DFT results

crystal, system, theory, remark, "Al 2p3/2 core-level binding energy (CLBE, from the surface's pre-adsorption vacuum level, aligned to one measured peak) [eV]"
clean (0001) face of Al2O3 in the alpha phase, "surface Al atom (bonded to 3 O, and to N of the adsorbate; 0.3 Å above the adsorbate-free surface's top heavy atom) beside intact adsorbed NH3, coverage 0.73 per nm²", PBEsol ΔSCF on r2SCAN+rVV10 geometries, "its calibration, in a metal, may not carry over", 78.34